First-principles data

[ωB97M-V/SMD//B3LYP-D4] aqueous cleavage of the Si-N bond of Si(NH2)2-NH in the ring Si(NH2)2NH(SiH2NH)2 (a cluster model of silicon nitride) by F⁻, 3 further explicit waters, etchant at 1 mol/L, associative path (remark: this method missed its lab check; the change with temperature is unreliable; ωB97M-V's Si-N barriers are far below those from measured etch rates): effective activation Gibbs energy at 80 °C (maximum rise above the lowest preceding minimum, reactants included) = 91.2 kJ mol⁻¹, lg(k/s⁻¹) per bond from Eyring theory at 80 °C and c(etchant) = 1 mol/L = -0.6
[CCSD(T)//ωB97X-D3(BJ)] gaseous BCl2(NHMe), name: dichloro(methylamino)borane (remark: not checked against measurements; the ion is at best metastable; a dipole-bound anion wouldn't show in this basis): adiabatic electron affinity E_ea = -0.65 eV
[CCSD(T)//ωB97X-D3(BJ)] gas-phase electron–AlH2(PH3) collision process yielding the AlH(PH3)⁺ fragment ion, a neutral H atom and 2 free electrons (remark: not checked against measurements): thermochemical threshold at 0 K = 9.36 eV
[r²SCAN+rVV10] Ti-doped zinc-blende GaN (18.8% of cation sites) with 6.25% compensating cation vacancies, stress-free, one quasi-random Ga36Ti9N48 cell (remark: not checked against measurements): lattice constant a = 4.512 Å
[r²SCAN+rVV10] clean Cu(111), reaction HfI4 → HfI3* + I* at a full inhibitor layer of butanethiol (bound by BuSH → C4H9S* + ½ H2; 6.1 per nm²), 1.48 nm² cell (remark: an inhibitor lifts off the surface, over an unknown barrier; an unconfirmed saddle; includes a rearrangement of the surface; the inhibitors move aside, over an unknown barrier): Hf–I distance of the forming or breaking bond in the activated complex = 3.54 Å, I–Cu distance of the forming or breaking bond in the activated complex = 3.03 Å
[PBEsol ΔSCF on r²SCAN+rVV10 geometries] clean m-HfO2(-111), surface Hf atom (bonded to H and 6 O; 1.3 Å below the adsorbate-free surface's top heavy atom) beside reacted SiH3(NiPr2) (split into C6H16NSi (on O) and H (on Hf)), coverage 0.76 per nm² (remark: its lab check passed, but had no case like this; other products may be lower; less sure for a transition metal in a compound): ΔBE(Hf 4f7/2) vs. the substrate peak = -0.25 eV
[harmonic transition-state theory on optB88-vdW//rev-vdW-DF2] elementary step AlHI2* → AlHI* + I* at the Al/Co-terminated (110) surface of CoAl (remark: the same calculation in rev-vdW-DF2 missed its lab check on barriers; the barrier may be too low, as DFT didn't follow the whole path): 300 °C reverse rate constant per site at unit coverages, log10(k/s⁻¹) = 6.9, log10 of the probability of reaction per surface impingement from the gas at 300 °C = 0.0
[PBE0-D3(BJ)//ωB97X-D3(BJ)] the gas-phase ion-pair formation e⁻ + SiF2(SH) → SiF(SH)⁺ + F⁻ + e⁻ (remark: not checked against measurements): thermochemical threshold at 0 K = 10.66 eV